Calculated properties

r2SCAN run on ferroelectric strontium bismuth tantalate, substitutional Ce impurity at the Ta site finished: Q_Bader(Ce), q = +1 = 2.38 e, Q_Bader(Ce), q = -1 = 2.38 e
r2SCAN run on Al7GaN8 in #8, substitutional Ce impurity at the Al site, ordered alloy, Wyckoff position 4b, coordinated by 4 N at an average distance of 1.89 Å finished: Q_Bader(Ce), q = +1 = 2.04 e, Q_Bader(Ce), q = 0 = 1.78 e, Q_Bader(Ce), q = -1 = 1.45 e